First-principles data

formula	space group	case	functional	remark	result	expt.
2H-tin(IV) sulfide	P3̄m1	isolated sheet, 3 monolayers	PBE+D3(BJ)	-	calculated minimum vertical band gap 1.674 eV	bulk SnS2 (CdI2 type, P-3m1): smallest direct gap 2.88 eV (single crystal, forbidden direct transitions, optical absorption)
monoclinic CSi₄	C2/m	-	DFT-PBEsol	-	average volume per atom 16 Å3/atom	-
rhombohedral MoTaMg₂O₆	R3	neutral magnesium vacancy (site 1 of 2), calculated in a cell of 40 atoms	DFT-PBEsol	not the ground state	average nearest-neighbor outward relaxation at the defect site 0.153 angstrom; largest displacement of a host atom 0.209 angstrom	-
orthorhombic ordered Hf₀.₅Ti₀.₅Ge(010)	Amm2	slab thickness = 3.8 Å	DFT (LDA)	-	electronic density of states near the Fermi level (within about 0.2 eV) 1.264 states/eV per atom	-